{"compound": "NaRaIrH6", "space_group": "F-43m", "system": "neutral O interstitial, 36-atom cell, from the pure elements", "method": "PBEsol", "remark": "doubtful", "ΔEf [eV]": 2.0}
{"compound": "Pd8Al", "space_group": "I4/mmm", "method": "PBEsol", "V/N [Å^3/atom]": 14}
{"compound": "ZrTa2NbN4(110) surface", "space_group": "P4mm, tetragonal", "system": "8.8-Å-thick slab", "method": "HSE06", "remark": "doubtful: it includes the strain energy of another functional's geometry", "E_surf [J m⁻²]": 1.3}
{"compound": "PtNi2(010) surface", "space_group": "C2/m, monoclinic", "system": "5.5-Å-thick slab", "method": "r2SCAN", "calculated band gap [eV]": 0.0}
{"compound": "Ca2Mg5As3N2", "space_group": "I4/mmm, tetragonal", "system": "Sn_As (12-fold site), 1 out of 12", "method": "PBEsol", "energy of substitution [eV]": 1.3}
{"compound": "Sr2ScO3Cl", "space_group": "P4/nmm, tetragonal", "system": "neutral Cu_i, 28-atom host supercell", "method": "PBEsol+U", "remark": "doubtful: the moment doesn't fit the electron count, so bands are partly filled on this k-mesh", "M_tot per cell [μ_B]": 0.782, "largest local magnetic moment (spin contribution) [μ_B]": 0.323}
{"compound": "zinc orthogermanate (Zn2GeO4)", "space_group": "I4_1/amd, tetragonal", "system": "In_Ge, 1 out of 4", "method": "r2SCAN", "cell length a [angstrom]": 5.953, "lattice constant c [angstrom]": 8.490, "mean distance between the dopant and its 4 nearest neighbours [angstrom]": 2.045, "ΔV_atom/V_atom [%]": 3.519}
{"compound": "Hf2Te3(100) surface", "space_group": "P2_1/m, monoclinic", "system": "13.9-Å-thick slab", "method": "r2SCAN", "calculated band gap [eV]": 0.0}
{"compound": "Cu2Sb2S5", "system": "Cd_Sb in a sheet, 1 out of 8", "method": "HISS+SOC", "remark": "doubtful", "work function Φ [eV]": 6.6}
{"compound": "YPtSi", "space_group": "Pnma, orthorhombic", "system": "neutral Y_i, 24-atom host supercell", "method": "TPSS", "electronic DOS in a window of about ±0.4 eV centered on the Fermi energy [states/eV per atom]": 0.412}
{"compound": "AgBr", "system": "(110) film, about 14 Å thick, with Na for the outermost Ag", "method": "HSEsol", "calculated lowest direct band-gap energy E_dir [eV]": 2.688}
{"compound": "In2Ga5Sb7", "space_group": "P1, triclinic", "system": "neutral V_Ga (site 5 of 5), pure-element reservoirs, 28-atom supercell", "method": "PET-MAD-S 1.6 (machine-learned potential)", "ΔEf [eV]": 2.4}
{"compound": "Rh5Co(10-10) surface", "space_group": "P-3m1, trigonal", "system": "4.6-Å-thick slab", "method": "r²SCAN+rVV10", "work function Φ [eV]": 4.9}
{"compound": "Sc2Mn2CSi2", "space_group": "I4/mmm, tetragonal", "method": "PBEsol", "electronic DOS in a window of about ±0.4 eV centered on the Fermi energy [states/eV per atom]": 0.798, "spin polarisation near the Fermi level [%]": -2.67, "largest local magnetic moment (spin contribution) [μ_B]": 0.500}
{"compound": "Zr2Ta3Si4", "space_group": "P2_1/c, monoclinic", "method": "PBEsol", "ΔEf [eV per atom]": -0.9}
{"compound": "Sc6RuCo", "space_group": "I4/mmm, tetragonal", "system": "neutral V_Co, pure-element reservoirs, 32-atom supercell", "method": "MACE-MPA-0 (machine-learned potential)", "ΔEf [eV]": 1.1}